When the gas-phase reaction SnMe3(SiH3) → SnMe3 + SiH3 is calculated with r2SCAN-D4//PBE0-D3(BJ), the bond dissociation enthalpy at 298 K is 259.5 kJ/mol.

When the gas-phase reaction Pd(tfac)2 → Pd(tfac) + tfac (tfac: trifluoroacetylacetonato) is calculated with PBE0-D3(BJ) (remark: not checked against measurements), the bond dissociation enthalpy at 298 K is 335.3 kJ/mol and the reaction entropy at 298 K and 1 bar is 237 J/(mol K).

When the gas-phase reaction Sb(CF3)3 → Sb(CF3)2 + CF3 is calculated with ωB97M-V//PBE0-D3(BJ), the bond dissociation enthalpy at 298 K is 229.5 kJ/mol, the Gibbs energy of reaction at 298 K and 1 bar is 174 kJ/mol, the Gibbs energy of reaction at 500 K and 1 bar is 134 kJ/mol and the Gibbs energy of reaction at 700 K and 1 bar is 95 kJ/mol.

We ran CCSD(T)//PBE0-D3(BJ) on the gas-phase reaction IrCp(CO)(PMe3) → IrCp(PMe3) + CO (remark: not checked against measurements) and found that its bond dissociation enthalpy at 298 K is 301.7 kJ/mol.

We ran r2SCAN-D4//PBE0-D3(BJ) on the gas-phase reaction Fe(CO)4(NMe3) → Fe(CO)4 + NMe3 (remark: this method missed its lab check; a ground state's spin is unsure) and found that its bond dissociation enthalpy at 298 K is 123.6 kJ/mol.

We ran ωB97M-V//PBE0-D3(BJ) on the gas-phase reaction InCl2(NHiPr) → InCl2 + NHiPr (remark: not checked against measurements) and found that its bond dissociation enthalpy at 298 K is 265.4 kJ/mol, its Gibbs energy of reaction at 298 K and 1 bar is 210 kJ/mol, its Gibbs energy of reaction at 500 K and 1 bar is 170 kJ/mol and its Gibbs energy of reaction at 700 K and 1 bar is 130 kJ/mol.

When the gas-phase reaction GaEt3(OH2) → GaEt3 + H2O is calculated with ωB97M-V//PBE0-D3(BJ) (remark: this method missed its lab check), the bond dissociation enthalpy at 298 K is 38.4 kJ/mol, the Gibbs energy of reaction at 298 K and 1 bar is -1 kJ/mol, the Gibbs energy of reaction at 500 K and 1 bar is -27 kJ/mol and the Gibbs energy of reaction at 700 K and 1 bar is -52 kJ/mol.

We ran PBE0-D3(BJ) on the gas-phase reaction GeCl3(hmds) → GeCl3 + hmds (hmds: bis(trimethylsilyl)amido) (remark: not checked against measurements) and found that its bond dissociation enthalpy at 298 K is 354.2 kJ/mol and its reaction entropy at 298 K and 1 bar is 225 J/(mol K).

We ran ωB97M-V//PBE0-D3(BJ) on the gas-phase reaction RuI4 → RuI3 + I (remark: not checked against measurements; unsure, as CCSD(T) disagrees) and found that its bond dissociation enthalpy at 298 K is 138.9 kJ/mol, its Gibbs energy of reaction at 298 K and 1 bar is 90 kJ/mol, its Gibbs energy of reaction at 500 K and 1 bar is 55 kJ/mol and its Gibbs energy of reaction at 700 K and 1 bar is 20 kJ/mol.

We ran ωB97M(2)//PBE0-D3(BJ) on the gas-phase reaction ReO3(NEt2) → ReO3 + NEt2 (remark: not checked against measurements) and found that its bond dissociation enthalpy at 298 K is 362.4 kJ/mol.

When the gas-phase reaction InMe(NH2)2 → InMe(NH2) + NH2 is calculated with PBE0-D3(BJ) (remark: not checked against measurements), the bond dissociation enthalpy at 298 K is 297.0 kJ/mol and the reaction entropy at 298 K and 1 bar is 166 J/(mol K).

When the gas-phase reaction Pb(OH)2 → Pb(OH) + OH is calculated with ωB97M-V//PBE0-D3(BJ) (remark: not checked against measurements), the bond dissociation enthalpy at 298 K is 326.5 kJ/mol, the Gibbs energy of reaction at 298 K and 1 bar is 284 kJ/mol, the Gibbs energy of reaction at 500 K and 1 bar is 255 kJ/mol and the Gibbs energy of reaction at 700 K and 1 bar is 226 kJ/mol.

When the gas-phase reaction W(CO)5(NCMe) → W(CO)5 + MeCN (NCMe: acetonitrile) is calculated with r2SCAN-D4//PBE0-D3(BJ) (remark: this method missed its lab check), the bond dissociation enthalpy at 298 K is 150.1 kJ/mol.

When the gas-phase reaction GeMe3(SMe) → GeMe3 + SMe is calculated with CCSD(T)//PBE0-D3(BJ) (remark: not checked against measurements), the bond dissociation enthalpy at 298 K is 330.5 kJ/mol.

We ran ωB97M-V//PBE0-D3(BJ) on the gas-phase reaction Ti(OMe)3(OEt) → Ti(OMe)2(OEt) + OMe (remark: not checked against measurements; unsure, as CCSD(T) disagrees) and found that its bond dissociation enthalpy at 298 K is 371.6 kJ/mol, its Gibbs energy of reaction at 298 K and 1 bar is 316 kJ/mol, its Gibbs energy of reaction at 500 K and 1 bar is 276 kJ/mol and its Gibbs energy of reaction at 700 K and 1 bar is 235 kJ/mol.

When the gas-phase reaction TaF4(OEt) → TaF3(OEt) + F is calculated with r2SCAN-D4//PBE0-D3(BJ), the bond dissociation enthalpy at 298 K is 589.0 kJ/mol.